Calculated properties

When PdV2S6 (C2/m) is calculated with optPBE-vdW, the density of states within about 0.2 eV of the Fermi level is 0.689 states/eV per atom.